First-principles data

crystal  symmetry  method  computed smallest direct gap [eV]
Ba3SrZn3F14  P31m  DFT-HSE06  7.426